First-principles data

| Compound | Symmetry | Method | Formation enthalpy [eV atom⁻¹] | measured |
|---|---|---|---|---|
| CsBi2ClF6 | Amm2 | r2SCAN+rVV10 | -2.57 | - |
| NaZrTcH6 (sodium zirconium technetium hydride) | F-43m | DFT-LDA | -0.47 | - |
| TiPdGe (titanium palladium germanide) | P-62m | r2SCAN meta-GGA | -0.70 | - |
| Ta3SeBr7 | P3m1 | r2SCAN+rVV10 | -1.05 | - |
| K2GeCl4F2 | C2/m | r2SCAN meta-GGA | -2.05 | - |
| NaB2AsO6 | Fdd2 | r2SCAN meta-GGA | -2.01 | - |
| CaThTcH6 | F-43m | r2SCAN meta-GGA | -0.52 | - |
| HgTlSb (mercury thallium antimonide) | P6_3/mmc | r2SCAN+rVV10 | 0.12 | - |
| Th2O3Br2 | R-3m | r2SCAN meta-GGA | -3.31 | - |
| KNaN2O4 | P-1 | DFT (PBEsol) | -0.96 | - |
| LaSi2P6 | Cmc21 | r2SCAN+rVV10 | -0.57 | - |
| Pt2Si (platinum silicide) | P-62m | r2SCAN meta-GGA | -0.65 | Pt2Si (I4/mmm): formation enthalpy -213.4 kJ/mol, or -0.73719 eV/atom |
| Pb3Br4Cl10 | C2/m | r2SCAN+rVV10 | -0.77 | - |
| AsSI | Pna2_1 | r2SCAN+rVV10 | -0.20 | - |
| Mg2Sr2P2Te | R-3m | r2SCAN+rVV10 | -1.38 | - |
| K2BH4Cl | P-4m2 | r2SCAN+rVV10 | -0.91 | - |